| Compound | Space group | Case | Method | Calculated band gap [eV] | experiment |
|---|---|---|---|---|---|
| Li2AuGa | F-43m | (110) surface, 4.4 Å film | DFT (LDA) | 0.00 | - |
| wurtzite SiGe(10-10) slab | - | slab thickness 16.9 Å, H-passivated | HSE06@PBE | 1.25 | Si0.5Ge0.5 (alloy, amorphous): optical gap = 1.43 eV (film, hydrogenated a-Si,Ge:H, about 50 at.% Ge, magnetron sputtered, Tauc plot) |